First-principles data

When a neutral silicon vacancy (V_Si) (next to 1 Si and 3 Sn) in trigonal ordered Si0.5Ge0.25Sn0.25 (space group P3m1) (cell size N_atoms = 36) is calculated with RPBE, the D(E) averaged from about 0.4 eV below to about 0.4 eV above EF is 0.178 states/eV per atom.
When monoclinic InGa3Al2As2Sb4 (space group C2) is calculated with LDA, the D(E) averaged from about 0.4 eV below to about 0.4 eV above EF is 0.381 states/eV per atom.